First-principles data

Fe2Co2Al3Si (space group P4/mmm), P4/mmm order with 25% unlike pairs
functional: PBEsol
calculated density: 6.364 g/cm³
nearest-neighbor distance averaged over all atoms: 2.406 Å
length of lattice vector a: 2.802 Å
cell parameter along the c axis: 22.50 Å

Pb2Hg2SeTe3 (space group R-3m)
functional: BEEF-vdW
remark: doubtful: it includes the strain energy of another functional's geometry
formation energy from the elements: -0.13 eV atom⁻¹

Ti8MnWCo2 (space group C2/m)
functional: r2SCAN
calculated E_gap: 0.00 eV

TiCo4Al3 (space group I4/mmm), at 6 GPa
functional: r2SCAN
magnetic moment: 0.16 Bohr magnetons per atom